First-principles data

DFT-r2SCAN predicts that neutral Sb_Al (site 2 of 2) in GaAl3Sb4 (Pmm2, No. 25) (32-atom cell) has a mean outward relaxation of the nearest neighbours around the defect of 0.269 Å and a maximum displacement of a host atom from its unrelaxed position of 0.280 Å.
r²SCAN+D3(BJ) gives a neutral Ti vacancy in Ti2NbZn (P4/mmm) (32-atom cell, from the pure elements) a formation energy E_f of 2.56 eV.
DFT (LDA) predicts that Hf_Ga (6-fold site) in monoclinic gallia (1 in 12) (remark: doubtful: it includes the strain energy of another functional's geometry) has a substitution energy E_sub of -3.01 eV.
DFT-PBEsol gives BaSr3Si8 (P-3m1) a bulk modulus K of 59 GPa.
DFT-r2SCAN gives neutral Va_Cu (site 3 of 3) in Sr2LaCu9 (C2/m, No. 12) (36-atom cell) an average DOS within approximately ±0.4 eV of the Fermi level of 0.511 states/eV per atom.
DFT-r2SCAN gives Mo_W in Ta2W (C2/m, No. 12) (1 in 12) an average DOS within approximately ±0.4 eV of the Fermi level of 0.921 states/eV per atom.
DFT-PBEsol predicts that WMn2Ga (P4/mmm) has a bulk modulus K of 244 GPa.
SOGGA gives the (110) ZrTiC surface (C2/m, No. 12) (12.2 Å film) a calculated band gap of 0.00 eV.
SOGGA predicts that the (100) WMo10 surface (C2/m, No. 12) (14.3 Å film) has an average DOS within approximately ±0.2 eV of the Fermi level of 0.755 states/eV per atom.
r²SCAN+SOC predicts that Ti_Ta (site 1 of 2) in Ta4Nb3C7 (R-3m, No. 166) (8.33% Ti) has an average DOS within approximately ±0.4 eV of the Fermi level of 0.319 states/eV per atom.
DFT-PBEsol gives BaAuZnGa2 (I-4m2, No. 119) an average DOS within approximately ±0.2 eV of the Fermi level of 0.610 states/eV per atom.
DFT-r2SCAN predicts that MnFe2Pt4Ni4 (Immm, No. 71) has a calculated band gap of 0.00 eV.
DFT-r2SCAN predicts that BaPbFeNbO6 (F-43m, No. 216) has a calculated band gap of 1.04 eV.
r²SCAN+rVV10 predicts that Sr3Al2SnGe (Imm2, No. 44) has an average DOS within approximately ±0.4 eV of the Fermi level of 0.283 states/eV per atom.
DFT-PBEsol gives Ta_Ti (next to 4 Ru and 4 Ti) in Ti3Ru (Fm-3m, No. 225) (1 in 24) (remark: doubtful: the cells may be in different spin or electronic states, so their differences needn't come from the stated change) an average DOS within approximately ±0.4 eV of the Fermi level of 1.468 states/eV per atom, a total magnetization of the cell of 0.784 μ_B and a max. atomic spin moment ms of 0.701 μ_B.
DFT-HSE06 gives the (100) CaScSe2 surface (P4/nmm, No. 129) (7.9 Å film) an average DOS within approximately ±0.2 eV of the Fermi level of 0.371 states/eV per atom.
DFT-PBEsol predicts that Sr2Au2Sb (Immm, No. 71) has a bulk modulus K of 55 GPa.
DFT-HSE06 gives the (0001) TaCo2Ni surface (R-3m, No. 166) (6.2 Å film) a total magnetic moment per atom of 0.53 μ_B/atom.
PBEsol+DMFT gives MgFeAlO4 (Imma, No. 74) (remark: not the ground state) a largest lasting magnetic moment of any d shell in the paramagnetic regime of 4.719 μ_B and a largest instantaneous d-shell magnetic moment of 4.745 μ_B.
v2-sregTM gives the (110) BaPtPdAl2 surface (Cmme, No. 67) (6.7 Å film) (remark: doubtful) an average DOS within approximately ±0.2 eV of the Fermi level of 0.490 states/eV per atom.
DFT-PBEsol predicts that the (100) KCeSe4 surface (P4/nbm, No. 125) (12.5 Å film) has a mean nearest-neighbour distance of 2.678 Å, a slab thickness between the outermost nuclei of 10.97 Å and a minimum nearest-neighbour distance of 2.444 Å.
r²SCAN+SOC predicts that LaHfGe3 (P63/mmc, No. 194) has an average DOS within approximately ±0.2 eV of the Fermi level of 0.221 states/eV per atom.
TASK predicts that Se substituting for O (site 3 of 3) in Na3InP2O8 (C2/m) (1 in 24) has a calculated width of the largest electronic gap close to EF of 4.902 eV and a calculated energy of the lowest unoccupied state relative to the highest occupied state of 4.902 eV.
HSE06+BSE predicts that the (100) KLiS surface (P4/nmm, No. 129) (4.3 Å film) has a binding energy of the lowest Q = 0 exciton of 1.611 eV and a lowest bright exciton energy of 1.067 eV.
DFT-PBEsol gives Ag_Ge (site 2 of 2) in HfGe3O8 (P2/m, No. 10) (1 in 12) a total magnetization of the cell of 1 μ_B and a max. atomic spin moment ms of 0.333 μ_B.
N12 predicts that Sn_Ga (site 4 of 7) in Ga7AlP2Sb6 (Cm, No. 8) (1 in 21) (remark: doubtful: the moment doesn't fit the electron count, so bands are partly filled on this k-mesh) has a calculated energy of the lowest unoccupied state relative to the highest occupied state of 0.000 eV.
DFT-PBEsol predicts that neutral Va_Cu (next to 3 Al and 8 Cu) in Ru2Cu7Al3 (P3m1, No. 156) (36-atom cell, from the pure elements) has a formation energy E_f of 0.43 eV.
PBE0 predicts that Ir_Ta (3-fold site) in Ba5Ta4O15 (P-3m1, No. 164) (1 in 4) has a total magnetization of the cell of 2 μ_B and a max. atomic spin moment ms of 1.061 μ_B.
DFT (LDA) gives CsGeTaS5 (P-1, No. 2) a calculated direct band gap of 0.997 eV.
DFT (LDA) gives Cd_Zn (site 1 of 2) in MgZn4Te5 (I-4m2, No. 119) (1 in 12) (remark: doubtful: it includes the strain energy of another functional's geometry) a substitution energy E_sub of -0.03 eV.
DFT-r2SCAN predicts that an isolated sheet of Sn2Se3 (tin sesquiselenide) (R-3m, No. 166) (3 layers) has a calculated band gap of 0.00 eV.
DFT-r2SCAN gives LaPt4Pd (P6/mmm, No. 191) a formation energy from the elements of -0.80 eV per atom.